First-principles data

With DFT-PBE, we obtain for the (110) surface of GaAs (16.3 Å film) an E_surf of 0.6 J/m^2. Experimentally, it has a surface energy of 0.86 J/m² (zinc-blende, (110) face).